Computed values

crystal; system; functional; remark; result
gas-phase reaction HfH(OMe)3 → Hf(OMe)3 + H; -; PBE0-D3(BJ); not checked against measurements; "bond dissociation enthalpy at 298 K 319.9 kJ mol⁻¹; entropy of reaction at 298 K and 1 bar 148 J/(mol K)"
gas-phase reaction GaBr3(NH2Me) → GaBr3 + MeNH2; -; CCSD(T)//PBE0-D3(BJ); -; bond dissociation enthalpy at 298 K 143.5 kJ mol⁻¹
the gas-phase reaction NbF4(NiPr2) → NbF4 + NiPr2; -; CCSD(T)//PBE0-D3(BJ); not checked against measurements; bond dissociation enthalpy at 298 K 315.4 kJ mol⁻¹
gas-phase reaction Ge(NMe2)(OH)3 → Ge(OH)3 + NMe2; -; r2SCAN-D4//PBE0-D3(BJ); not checked against measurements; bond dissociation enthalpy at 298 K 282.9 kJ mol⁻¹
gas-phase reaction PbH2 → PbH + H; -; ωB97M-V//PBE0-D3(BJ); spin-orbit coupling is treated only roughly; "bond dissociation enthalpy at 298 K 209.8 kJ mol⁻¹; Gibbs free energy of reaction at 298 K and 1 bar 181 kJ mol⁻¹; Gibbs free energy of reaction at 500 K and 1 bar 160 kJ mol⁻¹; Gibbs free energy of reaction at 700 K and 1 bar 139 kJ mol⁻¹"
gas-phase reaction SiCl2(thf) → SiCl2 + THF; thf: tetrahydrofuran; ωB97M(2)//PBE0-D3(BJ); not checked against measurements; bond dissociation enthalpy at 298 K 80.0 kJ mol⁻¹
the gas-phase reaction Se(OiPr)2 → Se(OiPr) + OiPr; -; CCSD(T)//PBE0-D3(BJ); not checked against measurements; bond dissociation enthalpy at 298 K 252.6 kJ mol⁻¹
gas-phase reaction HfH(OMe)3 → HfH(OMe)2 + OMe; -; ωB97M-V//PBE0-D3(BJ); not checked against measurements; "bond dissociation enthalpy at 298 K 514.4 kJ mol⁻¹; Gibbs free energy of reaction at 298 K and 1 bar 462 kJ mol⁻¹; Gibbs free energy of reaction at 500 K and 1 bar 424 kJ mol⁻¹; Gibbs free energy of reaction at 700 K and 1 bar 386 kJ mol⁻¹"
gas-phase reaction Si(NHMe)(OMe)3 → Si(OMe)3 + NHMe; -; CCSD(T)//PBE0-D3(BJ); not checked against measurements; bond dissociation enthalpy at 298 K 455.7 kJ mol⁻¹
gas-phase reaction Zr(CH2tBu)Cl3 → ZrCl3 + CH2tBu; -; ωB97M-V//PBE0-D3(BJ) in PySCF; not checked against measurements; bond dissociation enthalpy at 298 K 282.1 kJ mol⁻¹
the gas-phase reaction YCp2(OMe) → YCp2 + OMe; -; ωB97M-V//PBE0-D3(BJ); not checked against measurements; "bond dissociation enthalpy at 298 K 479.9 kJ mol⁻¹; Gibbs free energy of reaction at 298 K and 1 bar 435 kJ mol⁻¹; Gibbs free energy of reaction at 500 K and 1 bar 402 kJ mol⁻¹; Gibbs free energy of reaction at 700 K and 1 bar 368 kJ mol⁻¹"
gas-phase reaction YI → Y + I; -; CCSD(T)//PBE0-D3(BJ); "not checked against measurements; the program warned about an electronic state"; bond dissociation enthalpy at 298 K 361.9 kJ mol⁻¹
the gas-phase reaction BMe2(NHiPr) → BMe2 + NHiPr; -; CCSD(T)//PBE0-D3(BJ); not checked against measurements; bond dissociation enthalpy at 298 K 549.4 kJ mol⁻¹
gas-phase reaction SiMe2F2 → SiMe2F + F; -; CCSD(T)//PBE0-D3(BJ); -; bond dissociation enthalpy at 298 K 683.0 kJ mol⁻¹
gas-phase reaction Ti(C5Me5)(OtBu)3 → Ti(C5Me5)(OtBu)2 + OtBu; -; r2SCAN-D4//PBE0-D3(BJ); not checked against measurements; bond dissociation enthalpy at 298 K 363.8 kJ mol⁻¹
the gas-phase reaction Hf(OH)(OMe)3 → Hf(OH)(OMe)2 + OMe; -; PBE0-D3(BJ); not checked against measurements; "bond dissociation enthalpy at 298 K 462.5 kJ mol⁻¹; entropy of reaction at 298 K and 1 bar 163 J/(mol K)"
the gas-phase reaction Rh(iPr-amd)(CO)2 → Rh(CO)2 + iPr-amd; iPr-amd: N,N'-diisopropylacetamidinato; r2SCAN-D4//PBE0-D3(BJ); not checked against measurements; bond dissociation enthalpy at 298 K 383.0 kJ mol⁻¹
gas-phase reaction Sc(OSiMe3)3 → Sc(OSiMe3)2 + OSiMe3; -; ωB97M-V//PBE0-D3(BJ); not checked against measurements; "bond dissociation enthalpy at 298 K 550.9 kJ mol⁻¹; Gibbs free energy of reaction at 298 K and 1 bar 504 kJ mol⁻¹; Gibbs free energy of reaction at 500 K and 1 bar 469 kJ mol⁻¹; Gibbs free energy of reaction at 700 K and 1 bar 434 kJ mol⁻¹"
gas-phase reaction HfCpEt3 → HfCpEt2 + Et; -; ωB97M-V//PBE0-D3(BJ); not checked against measurements; "bond dissociation enthalpy at 298 K 310.9 kJ mol⁻¹; Gibbs free energy of reaction at 298 K and 1 bar 255 kJ mol⁻¹; Gibbs free energy of reaction at 500 K and 1 bar 215 kJ mol⁻¹; Gibbs free energy of reaction at 700 K and 1 bar 176 kJ mol⁻¹"
the gas-phase reaction Ir(MeCp)(chd) → Ir(MeCp) + chd; chd: 1,3-cyclohexadiene; r2SCAN-D4//PBE0-D3(BJ); not checked against measurements; bond dissociation enthalpy at 298 K 453.4 kJ mol⁻¹
gas-phase reaction CoCp(CO)(NMe3) → CoCp(NMe3) + CO; -; ωB97M-V//PBE0-D3(BJ); "this method missed its lab check; a ground state's spin is unsure"; "bond dissociation enthalpy at 298 K 101.4 kJ mol⁻¹; Gibbs free energy of reaction at 298 K and 1 bar 57 kJ mol⁻¹; Gibbs free energy of reaction at 500 K and 1 bar 26 kJ mol⁻¹; Gibbs free energy of reaction at 700 K and 1 bar -4 kJ mol⁻¹"
gas-phase reaction CoCl2(NMe3) → CoCl2 + NMe3; -; PBE0-D3(BJ); this method missed its lab check; "bond dissociation enthalpy at 298 K 119.6 kJ mol⁻¹; entropy of reaction at 298 K and 1 bar 136 J/(mol K)"
gas-phase reaction CoF2 → CoF + F; -; ωB97M-V//PBE0-D3(BJ); spin-contaminated; "bond dissociation enthalpy at 298 K 519.8 kJ mol⁻¹; Gibbs free energy of reaction at 298 K and 1 bar 481 kJ mol⁻¹; Gibbs free energy of reaction at 500 K and 1 bar 455 kJ mol⁻¹; Gibbs free energy of reaction at 700 K and 1 bar 428 kJ mol⁻¹"
gas-phase reaction BMe2(OMe) → BMe2 + OMe; -; ωB97M-V//PBE0-D3(BJ); not checked against measurements; "bond dissociation enthalpy at 298 K 570.2 kJ mol⁻¹; Gibbs free energy of reaction at 298 K and 1 bar 517 kJ mol⁻¹; Gibbs free energy of reaction at 500 K and 1 bar 480 kJ mol⁻¹; Gibbs free energy of reaction at 700 K and 1 bar 443 kJ mol⁻¹"